- α-cristobalite SiO2(101) with 4.9 single silanols per nm², C atom (in C4H13N2O3Si; bonded to 3 H and N; one of 4 alike) of the adsorbed product of the step O-SiH(NMe2)2* + O3 → O-Si(NMe2)2(OOOH)* (earlier: SiH(NMe2)3 binds at O-H and loses NMe2 as HNMe2), coverage 0.61 per nm²: PBEsol ΔSCF on r2SCAN+rVV10 geometries (remark: not checked against measurements; the product may have lower forms) core-level C 1s binding-energy shift (relative to C bonded to 3 H and N in gaseous SiH(NMe2)3) 0.00 eV
- pristine (-111) facet of m-ZrO2, C atom (bonded to 3 H and C; 1.8 Å above the adsorbate-free surface's top heavy atom) of intact adsorbed GaEt3, surface concentration Γ = 0.75 nm⁻²: r2SCAN ΔSCF on r2SCAN+rVV10 geometries (remark: not checked against measurements) core-level C 1s binding-energy shift (relative to C bonded to 3 H and C in gaseous GaEt3) -0.70 eV, initial-state part of the C 1s shift (relative to C bonded to 3 H and C in gaseous GaEt3) 0.63 eV, final-state (screening) part of the C 1s shift (relative to C bonded to 3 H and C in gaseous GaEt3) -1.33 eV
- adsorbate-free β-Si3N4(0001), C atom (bonded to 3 H and C; 2.6 Å above the adsorbate-free surface's top heavy atom) of intact adsorbed AlEt3, surface concentration Γ = 0.67 nm⁻²: HSE06 ΔSCF on r2SCAN+rVV10 geometries (remark: not checked against measurements; the surface is metastable, as it has a lower form; at best metastable, as a reacted form is lower) core-level C 1s binding-energy shift (relative to C bonded to 3 H and C in gaseous AlEt3) 0.56 eV